Computed values

At the HSE06 level, an Al-on-Si substitution in 4H-SiC (on the 2b site with 4 C neighbours at a mean 1.89 Å) shows an Al–C nearest-neighbour bond length for charge 0 of 1.96 angstrom and an aluminum displacement from the lattice site in the 0 charge state of 0.02 angstrom.
According to r2SCAN, a substitutional Al atom in cubic diamond (C) has an Al–C nearest-neighbour bond length for charge +1 of 1.76 angstrom, an aluminum displacement from the lattice site in the +1 charge state of 0.00 angstrom, an Al–C nearest-neighbour bond length for charge 0 of 1.74 angstrom, an aluminum displacement from the lattice site in the 0 charge state of 0.01 angstrom, an Al–C nearest-neighbour bond length for charge -1 of 1.76 angstrom and an aluminum displacement from the lattice site in the -1 charge state of 0.00 angstrom.